Crystal & Space group & Case & Functional & Remark & Result & expt. \\
\hline
Ga4As3N & P-43m & As 3d5/2 core level & HSE06 & - & binding energy from the Fermi level 39.83 eV & - \\
Ti$_{2}$MnCoPt$_{2}$Ga$_{2}$ & No. 115 & - & r2SCAN & - & field gradient Vzz (Mn) -0.10 ×10²¹ V/m² & - \\
yttrium cobalt oxide YCo$_{3}$O$_{6}$ & No. 12 & - & r2SCAN & - & energy above hull 10 meV/atom & - \\
Y$_{2}$Mn$_{2}$GeSiC & No. 8 & - & r²SCAN with spin–orbit coupling & - & magnetic anisotropy constant 0.11 MJ/m³; magnetic anisotropy energy 0.042 meV per magnetic atom & - \\
Nb-Mn-Ir compound Nb$_{2}$Mn$_{3}$Ir & No. 5 & - & r2SCAN & - & mean Bader charge (Nb) 0.90 e; mean Bader charge (Mn) 0.04 e; mean Bader charge (Ir) -1.94 e & - \\
iron cobalt silicide FeCoSi & No. 194 & - & r²SCAN with spin–orbit coupling & - & orbital moments (spins along c, Fe) 0.043 μB; orbital moments (spins along a, Fe) 0.048 μB & - \\
LaPdSbO6 & P312 & Sb on Pd's site, in equilibrium with the phases into which the crystal would decompose & r²SCAN with HSE06 band edges & further charges may be stable & formation energy with Fermi level in mid gap -0.68 eV & - \\
cubic scandium(III) oxide & No. 206 & Sc self-interstitial, in the growth that favours it most & r²SCAN with HSE06 band edges & - & formation energy with Fermi level at valence band top (charge +1) -0.89 eV & - \\
lanthanum oxynitrate & No. 54 & p-type conduction & HSE06 with spin–orbit coupling & - & highest power factor over relaxation time (300 K) 22 ×10¹⁰ W/(m K² s); highest power factor over relaxation time (600 K) 27 ×10¹⁰ W/(m K² s); highest power factor over relaxation time (900 K) 27 ×10¹⁰ W/(m K² s) & - \\
potassium cerium neptunium selenide K$_{3}$CeNp$_{2}$Se$_{6}$ & No. 12 & - & r²SCAN+rVV10 shifted to the HSE06 gap & - & refractive index at long wavelengths 2.30; electronic permittivity 5.29; refractive index at 589 nm 2.63; birefringence at long wavelengths 0.301; birefringence at 589 nm 0.748; onset of direct absorption at 1 per μm 2.16 eV & - \\
ordered Hf$_{0.5}$Ti$_{0.5}$O$_{2}$ & No. 13 & Cr-on-Hf substitution & r²SCAN with HSE06 band edges & further charges may be stable & transition level above valence band (+2/+1) 1.33 eV; transition level below conduction band (+2/+1) 3.50 eV & - \\
CeAgI4 & P2/m & - & r²SCAN+rVV10 & - & net moment 0.00 μB per atom & - \\
NdCu3Fe4O12 & Im-3, No. 204 & T = 600 K & r²SCAN+U & - & lattice thermal conductivity 5.1 W/(m K); lattice thermal conductivity in 100 nm grains 3.6 W/(m K); lattice thermal diffusivity 1.3 mm²/s & - \\
Y4AuTeSe2 & P2/m & 197Au Mössbauer spectrum & r²SCAN+rVV10 & - & quadrupole splitting (Au) 3.02 mm/s; field gradient Vzz (Au) 24.7 ×10²¹ V/m²; field gradient's asymmetry (Au) 1 & - \\
WFe2Pt & P4/mmm & - & r2SCAN & - & field gradient Vzz (W) -0.95 ×10²¹ V/m²; field gradient Vzz (Pt) 11.6 ×10²¹ V/m²; field gradient's asymmetry (Pt) 0.00 & - \\
Fe-Pt-Cu compound Fe$_{2}$Pt$_{3}$Cu$_{2}$ & No. 65 & - & r²SCAN with spin–orbit coupling & - & magnetic anisotropy energy 1.7 meV per magnetic atom & - \\
InGaN (In fraction 0.125)/In$_{0.25}$Al$_{0.4375}$Ga$_{0.3125}$N heterojunction on a (0001) In$_{0.125}$Ga$_{0.875}$N substrate & - & - & HSE06 with spin–orbit coupling & this method failed a lab check: barrier for holes & hole barrier from the first layer into the second 0.240 eV & - \\
Al$_{3}$AsSe$_{3}$ & No. 8 & - & r²SCAN+rVV10 & - & rms displacement along one axis at 0 K (Al) 0.053 Å; rms displacement along one axis at 0 K (As) 0.042 Å; rms displacement along one axis at 0 K (Se) 0.045 Å & - \\
chromic oxide & No. 167 & on the r2SCAN+U structure & r²SCAN+DMFT at 600 K, paramagnetic & - & calculated band gap 2.80 eV & band gap = 3.5 eV (eskolaite) \\
ordered GeTe$_{0.8}$Se$_{0.2}$ & No. 139 & - & r²SCAN with spin–orbit coupling & The undoped crystal's own electrons and holes change the coefficient by 10 μV/K or more up to 10¹⁸ per cm³ at 300 K, up to 10¹⁹ at 600 K and up to 10²⁰ at 900 K, and the second set's often at heavier doping and lower temperature too. Those values hang on the gap, and on giving electrons and holes the same relaxation time. r2SCAN usually makes a gap too narrow. HSE06 gives these bands a gap of 0.25 eV & undoped Seebeck coefficient (900 K) 71 μV/K & - \\
cesium silver gold bromide Cs$_{6}$AgAu$_{2}$Br$_{3}$ & No. 12 & gold-197 Mössbauer spectra & r²SCAN+rVV10 & - & quadrupole splitting (Au) 0.10 mm/s; field gradient Vzz (Au) 0.99 ×10²¹ V/m²; field gradient's asymmetry (Au) 0.02 & - \\
tetragonal diiron boride & No. 140 & - & r2SCAN & - & permittivity at 633 nm (ε1) 2.3 & - \\
InAlN2 & Pna21 & In on Al's site, in equilibrium with the phases into which the crystal would decompose & r²SCAN with HSE06 band edges & - & formation energy with Fermi level in mid gap 0.46 eV & - \\
P3121 GeO2(10-11) on F-43m AlSb(110) & - & - & r²SCAN+rVV10 & - & work of separation 1.09 J/m²; interface dipole 0.82 eV & - \\
fergusonite YNbO4 & C2/c & F on O's site, site 8f at 0.16 0.29 0.66, in the growth that favours it most & r²SCAN with HSE06 band edges & further charges may be stable & formation energy with Fermi level in mid gap -0.60 eV & - \\
HfSnSi2O7 & C2 & Hf on Sn's site, in the growth that favours it most & r²SCAN with HSE06 band edges & further charges may be stable & formation energy with Fermi level at valence band top (charge +2) -2.08 eV; formation energy with Fermi level at valence band top (charge +1) 0.97 eV; formation energy with Fermi level at valence band top (charge 0) 3.99 eV & - \\
Dy-Ni-Bi compound DyNiBi & No. 216 & H interstitial & HSE06 & 4f levels left out & transition level above valence band (+1/-1) 0.13 eV; transition level below conduction band (+1/-1) 0.18 eV & - \\
Ag2CdSnS4 & I-42m & V on Sn's site & DD-RSH-CAM & - & transition level above valence band (0/-1) 0.69 eV & - \\
barium iron scandium oxide Ba$_{3}$Fe$_{2}$ScO$_{9}$ & No. 164 & - & r2SCAN & - & Curie temperature 273 K & - \\
Ti-Ni compound TiNi$_{7}$ & No. 187 & - & r²SCAN with spin–orbit coupling & - & magnetic anisotropy constant 0.072 MJ/m³; magnetic anisotropy energy 0.0099 meV per magnetic atom & - \\
Y-Ir-Zn compound Y$_{2}$IrZn & No. 11 & - & r2SCAN & - & lowest plasmon 12.76 eV & - \\
PtS2 on PbI2 & - & - & HSE06 with a spin-orbit shift & - & calculated lower sheet's gap 2.450 eV; calculated upper sheet's gap 2.621 eV & - \\